We ran ωB97M-V with measured sublimation enthalpies and rev-vdW-DF2's formation energy of the solid on the reaction MoO2Br2(g) + 5 SiH2I2(g) → MoSi2(s) + SiBr2(g) + 2 SiO(g) + 5/2 H2(g) + 5 HI(g) + 5 I(g) (remark: this method missed its lab check) and found that its ΔrH(298 K) is 11.19 eV.
We ran ωB97M-V with measured sublimation enthalpies on the reaction of NiCl2(g) with 1/4 Si2H6(g) to give Ni(s), 1/2 SiCl4(g) and 3/4 H2(g) (remark: this method missed its lab check) and found that its ΔrH(298 K) is -2.90 eV.
When the reaction Ru(hfac)2(CO)2(g) + 8 chd(g) → Ru(s) + 9 C6H6(g) + 6 CO(g) + 12 HF(g) (chd: 1,3-cyclohexadiene, hfac: hexafluoroacetylacetonate) is calculated with ωB97M(2) with measured sublimation enthalpies (remark: the same calculation in ωB97M-V missed its lab check), the ΔrH(298 K) is -4.63 eV.
We ran CCSD(T) with measured sublimation enthalpies on the reaction Pt(CH3)3Cp(g) + CH3CH(CH3)OH(g) → Pt(s) + CH3C(CH3)O(g) + 4 C2H2(g) + 4 H2(g) and found that its ΔrH(298 K) is 7.79 eV.
We ran ωB97M(2) with measured sublimation enthalpies and rev-vdW-DF2's formation energy of the solid on the reaction Ti(N(CH3)2)2Cl2(g) + 6 SiH3Cl(g) → TiSi2(s) + 4 SiH2Cl2(g) + 2 CH3NCH2(g) + 6 H2(g) (remark: the same calculation in ωB97M-V missed its lab check) and found that its ΔrH(298 K) is 1.63 eV.
When the reaction WF6(g) + 3 H2O(g) → W(s) + 3/2 O2(g) + 6 HF(g) is calculated with ωB97M-V with measured sublimation enthalpies (remark: this method missed its lab check), the ΔrH(298 K) is 9.22 eV.
When the reaction Cu(acac)2(g) + [Al(N(CH3)2)3]2(g) → Cu(s) + 2 Al(N(CH3)2)2(acac)(g) + 2 CH3NCH2(g) + H2(g) (acac: acetylacetonate) is calculated with ωB97M-V with measured sublimation enthalpies (remark: this method missed its lab check), the ΔrH(298 K) is 0.05 eV.
We ran ωB97M(2) with measured sublimation enthalpies and rev-vdW-DF2's formation energy of the solid on the reaction Sc(acac)3(g) + SiH4(g) → ScSi(s) + 9/4 CH3C(O)CHCCH2(g) + 15/4 CO(g) + 23/4 H2(g) (acac: acetylacetonate) (remark: the same calculation in ωB97M-V missed its lab check) and found that its ΔrH(298 K) is 12.84 eV.
When the reaction Ti(N(CH3)2)3Cp(g) + SiH3CH3(g) → TiSi(s) + 3 CH3NCH2(g) + 5/2 C2H4(g) + CH4(g) is calculated with ωB97M-V with measured sublimation enthalpies and rev-vdW-DF2's formation energy of the solid (remark: this method missed its lab check), the ΔrH(298 K) is 2.86 eV.
When the reaction Ni(CH2CHCH2)2(g) + 3 [Al(CH3)2Cl]2(g) + 5/2 H2(g) → NiAl(s) + 2 Al(CH2CHCH2)(CH3)2(g) + 3 Al(CH3)Cl2(g) + 5 CH4(g) is calculated with CCSD(T) with measured sublimation enthalpies and rev-vdW-DF2's formation energy of the solid, the ΔrH(298 K) is -0.23 eV.
We ran ωB97M-V with measured sublimation enthalpies on the formation of solid rhodium from Rh(CH2CHCH2)(CO)2(g) and 4 O2(g) with release of 5 CO2(g) and 5/2 H2(g) (remark: this method missed its lab check) and found that its ΔrH(298 K) is -18.29 eV.
When the reaction MoO2F2(g) + 1/3 CH3CH(CH3)OH(g) → Mo(s) + CO2(g) + 1/3 H2O(g) + 2 HF(g) is calculated with CCSD(T) with measured sublimation enthalpies, the ΔrH(298 K) is 0.23 eV.
We ran CCSD(T) with measured sublimation enthalpies on the reaction Ir(C2H4)2(acac)(g) + 2 N2H4(g) → Ir(s) + 3/2 C2H4(g) + 4 HCN(g) + 2 CO(g) + 13/2 H2(g) (acac: acetylacetonate) and found that its ΔrH(298 K) is 4.52 eV.